{"compound": "B₄Ir₅La₂", "space_group": "#69", "method": "DFT (r2SCAN)", "number of 5d electrons per lanthanum atom in filled states": 2.1, "E_F-referenced center of mass of the occupied La 5d partial DOS [eV]": -3.63, "number of 4f electrons per lanthanum atom in filled states": 0.2, "E_F-referenced center of mass of the occupied La 4f partial DOS [eV]": -2.63, "number of 5d electrons per iridium atom in filled states": 7.8, "E_F-referenced center of mass of the occupied Ir 5d partial DOS [eV]": -4.11}
{"compound": "CaN₈Na₄U₃", "space_group": "#166", "method": "hybrid DFT (HSE06)", "calculated E_g (with SOC) [eV]": 2.16}
{"compound": "B₂TaV", "space_group": "#38", "method": "DFT (r2SCAN)", "wavelength of the reflectance dip [nm]": 470, "reflectivity at the dip [%]": 44}
{"compound": "GePtSc", "space_group": "#186", "method": "DFT (r2SCAN)", "density of states at the Fermi energy including spin-orbit interaction [per eV per atom]": 0.52}